| formula | system | theory | remark | ¹⁷O Fermi contact term [MHz] | b(¹⁷O) in A∥ = a + 2b [MHz] |
|---|---|---|---|---|---|
| m-hafnium dioxide | tungsten interstitial defect (W_{i}), charge +3, spin 1/2, about C1 symmetry, nucleus: O with 1 W at 2.05 Å and 3 Hf at 2.17 to 2.19 Å, 2.05 Å from the atom with the most spin | r²SCAN on HSE06 geometries | in a test radical the isotropic part was over 25% off the all-electron value | -5.58 | -7.52 |